DFT results

compound  symmetry  functional  result
CsScS2  R-3m  GW (G₀W₀@r2SCAN)  theoretical direct band gap 4.128 eV
PdPtSb  F-43m  DFT (r2SCAN)  density ρ 11.82 g/cm3; average distance from each atom to its closest neighbor 2.683 Å; unit-cell parameter a 6.195 Å; average nearest-neighbor distance at the 4-coordinate Pd site 2.683 Å